Simulation summary

Crystal & Space group & Case & Theory & Remark & Result \\
\hline
MoO$_2$Cl$_2$ & Cc, No. 9 & neutral $\mathrm{V_{Cl}}$ (site 2 of 2), periodic cell with 30 atoms & LDA & - & calculated width of the largest electronic gap close to E$_F$ 1.625 eV; calculated gap between the highest occupied and lowest unoccupied levels 0.260 eV \\
Cr$_6$HfP$_4$ & P-6m2, No. 187 & $\mathrm{Sb_{P}}$ (6-fold site), 1 out of 12 & r²SCAN+rVV10 & doubtful: it includes the strain energy of another functional's geometry & substitutional energy 0.59 eV \\
CsAsH & C2/m, No. 12 & (010) surface plane, slab thickness = 8.5 Å & HSEsol & - & calculated lowest direct band-gap energy E$_{dir}$ 0.583 eV \\
CaBa$_3$ & P4/mmm, No. 123 & - & PBEsol & - & formation energy from the elements 0.02 eV per atom \\
Al$_6$AuAg$_7$ & Amm2, No. 38 & - & mBEEF & - & electronic density of states near the Fermi level (within about 0.4 eV) 0.239 states/eV per atom \\
CuAg$_5$ & Amm2, No. 38 & (010) surface plane, slab thickness = 4.2 Å & PBEsol & - & vacuum work function 4.42 eV \\
CsPbInBrCl5 & P1 & - & HSE06 & doubtful: it includes the strain energy of another functional's geometry & excess enthalpy over a mechanical mixture of P312 CsPbInCl$_6$ and P312 CsPbInBr$_6$ -0.009 meV/atom \\
MoCu3Te4 & P-43m & neutral Te vacancy, 32-atom cell & HSE06 & - & electronic density of states near the Fermi level (within about 0.4 eV) 0.468 states/eV per atom \\
FeCr$_3$Mn$_2$O$_8$ & R-3m, No. 166 & neutral $\mathrm{V_{O}}$ (next to 3 Cr and 1 Mn), relative to the pure elements, supercell of 28 atoms & r²SCAN+rVV10 & - & ΔE$_f$ 5.62 eV \\
Al$_2$Cu$_3$NiHf$_2$ & P3m1, No. 156 & (11-20) surface plane, slab thickness = 8.3 Å & HSE06 & - & vacuum work function 4.52 eV \\
V2Ni3PtSi6 & Fmm2 & - & optPBE-vdW & doubtful: it includes the strain energy of another functional's geometry & formation energy from the elements -0.26 eV per atom \\
Cd$_3$MgS$_4$ & P3m1, No. 156 & - & PBEsol & - & calculated width of the largest electronic gap close to E$_F$ 1.423 eV; calculated gap between the highest occupied and lowest unoccupied levels 1.423 eV \\
orthorhombic CuGeO$_3$ & Pmma, No. 51 & ultrathin sheet, 2L & LDA+U & not the ground state & maximum site-projected spin moment 0.657 μ_B \\
PdAg2F5 & P-1 & - & r²SCAN+D3(BJ)-ATM & - & calculated gap between the highest occupied and lowest unoccupied levels 0.000 eV \\
Al$_5$Mo & P6$_3$22, No. 182 & $\mathrm{Li_{Al}}$ (site 2 of 3), 10% Li-doped & r²SCAN & - & electronic density of states near the Fermi level (within about 0.4 eV) 0.482 states/eV per atom \\
GaIn$_3$Sb$_2$As$_2$ & Amm2, No. 38 & - & PBEsol & - & ω$_{max}$(Γ) of the simulation cell 233.4 cm⁻¹; excess enthalpy over a mechanical mixture of Amm2 In$_3$GaAs$_4$ and Amm2 In$_3$GaSb$_4$ 2.603 meV/atom \\
AlW$_6$Ta & P4/mmm, No. 123 & $\mathrm{Ge_{Al}}$, 1 out of 4 & r²SCAN+D3(BJ)-ATM & - & substitutional energy 0.72 eV \\
W2IrCo & P4/mmm & Ni substituting for Co, 1 in 8 & r²SCAN & - & substitutional energy -0.26 eV \\
AlZn$_2$Ba & R3m, No. 160 & (11-20) surface plane, slab thickness = 8.7 Å & r²SCAN & doubtful & electronic density of states near the Fermi level (within about 0.2 eV) 0.413 states/eV per atom \\
Nb$_2$Cu$_3$O$_8$ & P-1, No. 2 & $\mathrm{Au_{Cu}}$ (site 1 of 2), 1 out of 6 & PBEsol & not the ground state & maximum site-projected spin moment 0.577 μ_B \\
Rh$_2$SrBa$_3$H$_{10}$ & Pmm2, No. 25 & - & AM05 & doubtful: it includes the strain energy of another functional's geometry & excess enthalpy over a mechanical mixture of I4mm Sr$_2$RhH$_5$ and I4mm Ba$_2$RhH$_5$ 6.419 meV/atom \\
In$_5$Co$_2$Zr$_2$Hf$_2$ & P2/m, No. 10 & - & r²SCAN & - & unit-cell parameter a 7.501 angstrom; lattice constant b 3.262 angstrom; c-axis lattice parameter 9.029 angstrom \\
BeCs$_4$P$_2$ & R-3m, No. 166 & - & r²SCAN+SOC & - & calculated band gap 1.35 eV \\
ZrHf$_3$O & Pm-3m, No. 221 & $\mathrm{N_{O}}$, 1 out of 8 & HSE06 & - & substitutional energy 1.48 eV \\
Sn$_3$CdSe$_4$ & R-3m, No. 166 & (10-10) surface plane, slab thickness = 3.6 Å & HISS & - & CBM depth below vacuum 4.30 eV \\
VTi & P4/nmm, No. 129 & (001) surface plane, slab thickness = 12.9 Å & HSE06 & - & vacuum work function 3.36 eV \\
Zn$_2$CdSTe$_2$ & P3m1, No. 156 & (11-20) surface plane, slab thickness = 8.5 Å & PBEsol & - & CBM depth below vacuum 3.80 eV \\
AgBaI$_3$ & C2/m, No. 12 & (001) surface plane, slab thickness = 10.2 Å & optB88-vdW & - & IP 5.97 eV \\
α-ZrNCl & Pmmn & sheet, 3 layers & r²SCAN+D3(BJ) & - & IP 6.76 eV \\
TiRbSe$_2$ & C2/c, No. 15 & (001) surface plane, slab thickness = 11.0 Å & GAM & doubtful: it includes the strain energy of another functional's geometry & surface energy per unit area 0.49 J/m^2 \\
AlInSe$_2$ & P-1, No. 2 & (010) surface plane, slab thickness = 5.0 Å & HSE06 & - & IP 5.59 eV \\
Cu$_3$Ag$_2$ & I4/mmm, No. 139 & (101) surface plane, slab thickness = 8.2 Å & MS0 & - & vacuum work function 4.29 eV \\